When an In atom (bonded to 5 O; 3.19 Å from the defect) at interstitial H (charge -1; as a hydroxyl; nearest metals Ga at 2.3 Å, Zn at 2.6 Å, In at 2.7 Å, Ga at 2.7 Å and Ga at 3.0 Å) in amorphous In-Ga-Zn-O (In:Ga:Zn = 3:2:1) is calculated with HSE06 on r2SCAN geometries (remark: such values missed their lab check, which had only other elements; a learned potential made the glass; it may ionize in a larger cell; metals trap two of the electrons, and in HSE06 such forms are almost never as stable as charge +1), the ¹¹⁵In C_Q is -138 MHz.

We ran HSE06 on r2SCAN geometries on an In atom (bonded to 6 O at 2.06 to 2.64 Å) in am-In₂O₃ (defect-free, melt-quenched sample 5) (remark: such values missed their lab check, which had only other elements; a learned potential made the glass) and found that its ¹¹⁵In C_Q is -370 MHz.

We ran r2SCAN on an In atom (bonded to 5 O; 3.31 Å from the defect) at an O vacancy (charge 0; the missing O was bonded to 2 In and 1 Ga; nearest metals In at 1.6 Å, Ga at 1.7 Å, In at 2.6 Å, In at 3.3 Å and In at 3.6 Å) in amorphous ternary oxide containing indium and gallium in a mole ratio of 2 to 1 (remark: such values missed their lab check, which had only other elements; a learned potential made the glass) and found that its ¹¹⁵In C_Q is 146 MHz and its η (EFG) is 0.85.

When an In atom (bonded to 6 O; 3.85 Å from the defect) (the higher in coupling of 2 such) at an O vacancy (charge +2; the missing O was bonded to 2 In and 1 Zn; nearest metals Zn at 1.7 Å, In at 2.5 Å, In at 2.6 Å, In at 3.4 Å and In at 3.5 Å) in amorphous In-Ga-Zn oxide (In:Ga:Zn = 10:1:1) is calculated with LAK on r2SCAN geometries (remark: such values missed their lab check, which had only other elements; a learned potential made the glass), the ¹¹⁵In C_Q is 211 MHz.

When an In atom (bonded to 5 O; 2.44 Å from the defect) at an O vacancy (charge +2; the missing O was bonded to 3 In; nearest metals In at 2.2 Å, In at 2.3 Å, In at 2.4 Å, Ga at 3.6 Å and Ga at 3.8 Å) in amorphous ternary oxide containing indium and gallium in a mole ratio of 3 to 1 is calculated with LAK on r2SCAN geometries (remark: such values missed their lab check, which had only other elements; a learned potential made the glass; includes a lasting rearrangement of the glass), the ¹¹⁵In C_Q is 286 MHz.

When an In atom (bonded to 5 O; 3.81 Å from the defect) at interstitial H (charge -1; as H on metal; nearest metals Zn at 1.6 Å, Zn at 1.8 Å, Zn at 2.9 Å, In at 2.9 Å and In at 3.1 Å) in amorphous In-Zn oxide (In:Zn = 2:1) is calculated with r2SCAN (remark: such values missed their lab check, which had only other elements; a learned potential made the glass; usually not the lowest form at this charge), the ¹¹⁵In C_Q is -249 MHz and the η (EFG) is 0.27.

We ran LAK on r2SCAN geometries on an In atom (bonded to 5 O; 2.82 Å from the defect) at interstitial H (charge +1; as a hydroxyl; nearest metals In at 2.6 Å, In at 2.6 Å, In at 2.6 Å, In at 2.8 Å and In at 3.4 Å) in amorphous ternary oxide containing indium and zinc in a mole ratio of 5 to 1 (remark: such values missed their lab check, which had only other elements; a learned potential made the glass) and found that its ¹¹⁵In C_Q is 226 MHz.